ScIrPdAl in F-43m | DFT-r2SCAN | ΔEf: -1.0 eV per atom
LiCrV2O7 in C2 | r²SCAN+U | V–O nearest-neighbor distance: 1.67 Å | Cr–O nearest-neighbor distance: 1.95 Å | Li–O nearest-neighbor distance: 2.04 Å
Tl2CdMnCl6 in R-3 | r²SCAN+U+rVV10 | 6s-projected electron count per Tl site in the occupied bands: 2.0 | band center ε_6s − E_VBM of occupied Tl states: -3.34 eV | 6p-projected electron count per Tl site in the occupied bands: 0.7 | 4d-projected electron count per Cd site in the occupied bands: 10 | band center ε_4d − E_VBM of occupied Cd states: -7.54 eV | 3d-projected electron count per Mn site in the occupied bands: 5.2
Y4RhS3 in Cmmm | DFT-r2SCAN | ωp: 2.93 eV | square root of the mean-square Fermi velocity: 3.43 ×10⁵ m/s | resistivity–mean free path product (ρλ): 21.3 ×10⁻¹⁶ Ω m² | lowest Drude plasma frequency: 2.50 eV | ħω_p (max): 3.23 eV | ρλ along the most favorable axis: 18.0 ×10⁻¹⁶ Ω m²